Calculated properties

compound, space group, system, theory, remark, semi-local DFT electron affinity (EA) [eV], ionisation energy I at the semilocal level [eV]
monoclinic LaYO2(O2), Cm, (010) face, DFT (r2SCAN), a learned potential puts a cut that couldn't be used 0.33 J/m² lower, 0.60, 4.70
orthorhombic Mg2ZnSeS2, Cmc2_1, (110) face, r2SCAN+rVV10, -, 3.29, 6.65
monoclinic Na2Cd(SO4)2, C2/c, (001) face, r2SCAN+rVV10, -, 2.29, 7.13
monoclinic NaAl(SO4)2, C2/m, (001) face, r2SCAN+rVV10, -, -0.45, 6.17
tetragonal CaSmAlO4, I4mm, (110) face, r2SCAN+rVV10, 4f levels left out, 2.79, 6.54
monoclinic Bi2HgSe4, C2/m, (001) face, r2SCAN+rVV10, -, 4.29, 5.19
DyMg4O(BO3)3, Cm, (010) surface, r2SCAN+rVV10, from the mean of two faces 1.0 eV apart; a learned potential puts a cut that couldn't be used 0.33 J/m² lower; the crystal distorts in a learned potential; 4f levels left out, 2.29, 7.17
monoclinic Mg2CdTe3, Cc, (010) face, r2SCAN+rVV10, -, 3.61, 6.00
Sr2YTaO6, P21/c, (001) surface, r2SCAN+rVV10, from the mean of two faces 1.4 eV apart; about 1.6 eV more on a face of like energy, 0.83, 5.26
alpha-Ge3N4, -, (0001) face, r2SCAN+rVV10, about 0.3 eV less on a face of like energy, 4.13, 6.93
triclinic Ag4Hg3Sn2Se9, P1, (10-1) face, r2SCAN+rVV10, -, 4.89, 5.28
α-SrGeO3, -, (10-1) face, DFT (r2SCAN), -, 3.15, 7.28
orthorhombic LiGaO2, Pna2_1, (010) face, DFT (r2SCAN), -, 3.22, 7.19
rhombohedral MgCN2, R-3m, (01-12) face, r2SCAN+rVV10, -, 1.38, 5.62
rhombohedral SrBiFeTiO6, R3, (11-20) face, r2SCAN+U+rVV10, a learned potential puts a cut that couldn't be used 0.14 J/m² lower, 3.89, 6.58
Sc2TeO6, P321, (03-32) surface, r2SCAN+rVV10, about 0.4 eV more on a face of like energy, 3.83, 7.57
orthorhombic TiGeO4, Cmmm, (100) face, DFT (r2SCAN), -, 6.08, 7.79
monoclinic In(TeO3)F, P2_1/c, (100) face, r2SCAN+rVV10, -, 2.83, 6.81
Co2Si-type Sr2Ge, -, (001) face, DFT (r2SCAN), about 0.3 eV less on a face of like energy, 1.76, 2.45
orthorhombic InSbSe3, Pnma, (001) face, r2SCAN+rVV10, -, 4.58, 5.72
orthorhombic Cd2MnO4, Pbam, (101) face, r2SCAN+rVV10, -, 3.92, 5.45
monoclinic RaSm2Mo4O16, C2/c, (001) face, DFT (r2SCAN), 4f levels left out, 2.28, 6.24
LiMgInO3, Imm2, (010) surface, r2SCAN+rVV10, -, 2.32, 5.65
orthorhombic InSbTe, Pnma, (001) face, r2SCAN+rVV10, -, 4.41, 5.16
BeAl2SiN4, Pc, (010) surface, r2SCAN+rVV10, -, 0.55, 6.25
cubic AcH3, Fm-3m, (111) face, r2SCAN+rVV10, -, 2.15, 3.19
two-layer pseudowollastonite (CaSiO3), -, (10-1) face, DFT (r2SCAN), -, 2.28, 7.74
tetragonal Li2HgSiO4, I-42m, (001) face, r2SCAN+rVV10, -, 2.83, 4.50
tetragonal Bi4Ti3O12, I4/mmm, (101) face, r2SCAN+rVV10, a learned potential puts a cut that couldn't be used 0.13 J/m² lower; the crystal distorts in a learned potential, 3.41, 5.46
PdZrF6, R-3, (01-12) surface, r2SCAN+rVV10, -, 5.80, 8.33
tetragonal CaPdF4, I4/mcm, (100) face, r2SCAN+rVV10, -, 5.44, 6.92
tetragonal Ca3Ga2O6, I4/mmm, (101) face, DFT (r2SCAN), -, 2.84, 5.06